First-principles data

r²SCAN run on Bi2PrO4Br [P4/mmm] (remark: 4f levels left out) finished: computed band gap = 1.63 eV
r2SCAN+rVV10 run on Mg15Ba2Na2 [R-3m] finished: computed band gap = 0.00 eV